{"formula": "methylated amorphous SiO2 (a model of SiOCH), with 2.8 Si-CH3 and 1.4 OH per nm², carrying the product of O-H* + WCl5 → O-WCl4* + HCl", "case": "reaction WCl4* + H2 → WHCl3* + HCl, 1.45 nm² cell, gas at 10 Pa", "xc": "transition-state theory on HSE06-D3(BJ)//r2SCAN+rVV10", "remark": "not checked against measurements; one patch of a glass that a learned potential made; the reference surface relaxed to a lower form; the slab may have a lower form", "Arrhenius activation energy of the reaction from the adsorbed state at 250 °C [eV]": 0.91, "log10(k/s⁻¹) from the adsorbed state at 250 °C": 0.3, "log10 of the reverse rate constant in s⁻¹ at 250 °C": 8.5, "Ea,des of the gaseous product at 250 °C (Arrhenius) [eV]": 0.30, "log10 k in s⁻¹ for the product desorption step at 250 °C": 11.8, "log10 of the reaction probability per surface collision at 250 °C": -11.7}
{"formula": "hydroxylated monoclinic HfO2(-111), with 2.3 terminal OH and 2.3 bridging OH per nm²", "case": "reaction O-H* + Ru(EtCp)2 → O-Ru(EtCp)* + EtCpH (Ru(EtCp)2 = bis(ethylcyclopentadienyl)ruthenium) at a full inhibitor layer of aniline (bound by aniline + OH* → C6H6N* + H2O; 4.6 per nm²), less one molecule per cell,, 1.31 nm² cell, gas at 10 Pa", "xc": "transition-state theory on HSE06-D3(BJ)//r2SCAN+rVV10", "remark": "not checked against measurements; from a constrained structure, not a true saddle; with estimated vibrations", "Arrhenius activation energy of the reaction from the adsorbed state at 250 °C [eV]": 6.42, "log10(k/s⁻¹) from the adsorbed state at 250 °C": -48.7, "log10 of the reaction probability per surface collision at 250 °C": -60.0}
{"formula": "bare TiN(100) surface", "case": "reaction Ru(tmm)(CO)3 → Ru(tmm)(CO)2* + CO* (Ru(tmm)(CO)3 = tricarbonyl(trimethylenemethane)ruthenium) at a full inhibitor layer of p-toluidine (bound by toluidine → C7H8N* + ½ H2; 5.6 per nm²), at a gas pressure of 10 Pa, in a 1.78 nm² simulation cell", "xc": "transition-state theory on rev-vdW-DF2//r2SCAN+rVV10", "remark": "not checked against measurements; a surface atom is drawn up, over an unknown barrier; from a constrained structure, not a true saddle; its electronic state is in doubt; with estimated vibrations", "Arrhenius activation energy of the reaction from the adsorbed state at 250 °C [eV]": 6.69, "log10(k/s⁻¹) from the adsorbed state at 250 °C": -53.1, "log10 of the reaction probability per surface collision at 250 °C": -68.8}
{"formula": "bare Cu(111)", "case": "reaction [C2H3O2]* + HfCp2Me2 → Me* + [C2H3O2]Hf(C5H5)2Me* (HfCp2Me2 = bis(cyclopentadienyl)dimethylhafnium) at a full inhibitor layer of acetic acid (bound by AcOH → C2H3O2* + ½ H2; 6.7 per nm²), 1.48 nm² cell, gas at 10 Pa", "xc": "transition-state theory on optB88-vdW//r2SCAN+rVV10", "remark": "not checked against measurements; with estimated vibrations", "Arrhenius activation energy of the reaction from the adsorbed state at 250 °C [eV]": 1.84, "log10(k/s⁻¹) from the adsorbed state at 250 °C": -5.7, "log10 of the reaction probability per surface collision at 250 °C": -18.9}
{"formula": "bare Ru(0001)", "case": "reaction CoCp2 → C10H9Co* + H* (by C-H scission; CoCp2 = bis(cyclopentadienyl)cobalt) at a full inhibitor layer of bis(dimethylamino)dimethylsilane (bound by SiMe2(NMe2)2 → SiC6H17N2* + ½ H2; 1.9 per nm²), 1.57 nm² cell, gas at 10 Pa", "xc": "transition-state theory on optB88-vdW//r2SCAN+rVV10", "remark": "not checked against measurements; the inhibitors move aside, over an unknown barrier; with estimated vibrations", "Arrhenius activation energy of the reaction from the adsorbed state at 250 °C [eV]": 1.11, "log10(k/s⁻¹) from the adsorbed state at 250 °C": 1.0, "log10 of the reverse rate constant in s⁻¹ at 250 °C": 5.4, "log10 of the reaction probability per surface collision at 250 °C": -8.3}
{"formula": "Mo(110), with half a layer of O in threefold hollows (2×1)", "case": "reaction Ru(EtCp)2 → C14H17Ru* + H* (by C-H scission, on the surface's metal atoms; Ru(EtCp)2 = bis(ethylcyclopentadienyl)ruthenium) at a full inhibitor layer of (dimethylamino)trimethylsilane (bound by SiMe3(NMe2) → SiC3H9* + C2H6N*; 1.1 per nm²), less one molecule per cell,, 1.82 nm² cell, gas at 10 Pa", "xc": "transition-state theory on rev-vdW-DF2//r2SCAN+rVV10", "remark": "not checked against measurements; with estimated vibrations", "Arrhenius activation energy of the reaction from the adsorbed state at 250 °C [eV]": 0.70, "log10(k/s⁻¹) from the adsorbed state at 250 °C": 6.8, "log10 of the reverse rate constant in s⁻¹ at 250 °C": 6.0, "log10 of the reaction probability per surface collision at 250 °C": -3.1}
{"formula": "non-crystalline Al2O3 with an areal fluorine density of 7.2 atoms nm⁻²", "case": "reaction Mo(PhEt)2 → Mo(PhEt)* + PhEt (Mo(PhEt)2 = bis(ethylbenzene)molybdenum), at a gas pressure of 10 Pa, in a 2.22 nm² simulation cell", "xc": "transition-state theory on optB88-vdW//r2SCAN+rVV10", "remark": "r2SCAN+rVV10 missed its lab check on sticking probabilities; a higher saddle may lie on the way; a lower path may exist; one patch of a glass that a learned potential made; the saddle covers only part of the step; the slab has a lower form", "Arrhenius activation energy of the reaction from the adsorbed state at 250 °C [eV]": 2.06, "log10(k/s⁻¹) from the adsorbed state at 250 °C": -6.1, "log10 of the reverse rate constant in s⁻¹ at 250 °C": 11.8}
{"formula": "clean W(110)", "case": "reaction MoO2(acac)2 → C10H13MoO6* + H* (by C-H scission; MoO2(acac)2 = bis(acetylacetonato)dioxomolybdenum) at a full inhibitor layer of bis(dimethylamino)dimethylsilane (bound by SiMe2(NMe2)2 → SiC4H12N* + C2H6N*; 1.3 per nm²), less one molecule per cell,, at a gas pressure of 10 Pa, in a 1.48 nm² simulation cell", "xc": "transition-state theory on r2SCAN+rVV10", "remark": "not checked against measurements; with estimated vibrations", "Arrhenius activation energy of the reaction from the adsorbed state at 250 °C [eV]": 0.47, "log₁₀ of the Arrhenius prefactor for the surface reaction starting from the adsorbed state, in s⁻¹, at 250 °C": 13.1, "log10(k/s⁻¹) from the adsorbed state at 250 °C": 8.5, "log10 of the reverse rate constant in s⁻¹ at 250 °C": 5.0, "log10 of the reaction probability per surface collision at 250 °C": 0.0}
{"formula": "amorphous Si3N4 with 4.3 NH2 and 4.3 NH per nm², carrying the product of N-H* + Ru(dmpd)2 → N-Ru(dmpd)* + Hdmpd", "case": "reaction Ru(dmpd)* + H2 → RuH* + Hdmpd, at a gas pressure of 10 Pa, in a 1.16 nm² simulation cell", "xc": "transition-state theory on ωB97M-V//r2SCAN+rVV10", "remark": "not checked against measurements; a spin crossing wasn't calculated; its edge-sharing tetrahedra may be unusually reactive; one patch of a glass that a learned potential made; the precursor's own reaction is doubtful; the saddle covers only part of the step; the slab has a lower form", "Arrhenius activation energy of the reaction from the adsorbed state at 250 °C [eV]": 0.91, "log10(k/s⁻¹) from the adsorbed state at 250 °C": 4.9, "log10 of the reverse rate constant in s⁻¹ at 250 °C": 10.8, "log10 of the forward turnover frequency in s⁻¹ at 250 °C, neglecting the reverse reaction": -4.4}
{"formula": "wurtzite CoO(0001) with 5.7 bridging OH per nm² (a model of cobalt's native oxide), carrying the product of MoOF4 → MoOF3* + F*", "case": "reaction MoOF3* + H2 → MoHOF2* + HF, 1.40 nm² cell, gas at 10 Pa", "xc": "transition-state theory on r2SCAN+rVV10", "remark": "not checked against measurements; a lower path may exist; a spin crossing wasn't calculated; the precursor's own reaction is doubtful; the products lie above the transition state; the saddle covers only part of the step", "Arrhenius activation energy of the reaction from the adsorbed state at 250 °C [eV]": 0.91, "log₁₀ of the Arrhenius prefactor for the surface reaction starting from the adsorbed state, in s⁻¹, at 250 °C": 11.8, "log10(k/s⁻¹) from the adsorbed state at 250 °C": 3.1, "log10 of the reaction probability per surface collision at 250 °C": -15.3}
{"formula": "a-WO3 with 4.1 OH/nm² (W native oxide model)", "case": "reaction O-H* + MoO2Cl2 → O-MoO2Cl* + HCl at a full inhibitor layer of butylphosphonic acid (bound by BuPO3H2 + OH* → PC4H10O3* + H2O; 1.4 per nm²), at a gas pressure of 10 Pa, in a 1.46 nm² simulation cell", "xc": "transition-state theory on HSE06-D3(BJ)//r2SCAN+rVV10", "remark": "not checked against measurements; an unconfirmed saddle; one patch of a glass that a learned potential made; with estimated vibrations", "Arrhenius activation energy of the reaction from the adsorbed state at 400 °C [eV]": 0.46, "log10(k/s⁻¹) from the adsorbed state at 400 °C": 9.8, "log10 of the reverse rate constant in s⁻¹ at 400 °C": 11.1, "log10 of the reaction probability per surface collision at 400 °C": -3.0}
{"formula": "amorphous MoO3 with 4.1 OH per nm² (a model of molybdenum's native oxide)", "case": "reaction Mo(MeCp)(CO)2(NO) → Mo(MeCp)(CO)(NO)* + CO (Mo(MeCp)(CO)2(NO) = dicarbonyl(methylcyclopentadienyl)(nitrosyl)molybdenum), 1.46 nm² cell, gas at 10 Pa", "xc": "transition-state theory on HSE06-D3(BJ)//r2SCAN+rVV10", "remark": "r2SCAN+rVV10 missed its lab check on sticking probabilities; an upper limit; from a constrained structure, not a true saddle; one patch of a glass that a learned potential made; with estimated vibrations", "Arrhenius activation energy of the reaction from the adsorbed state at 250 °C [eV]": 0.78, "log10(k/s⁻¹) from the adsorbed state at 250 °C": 4.5}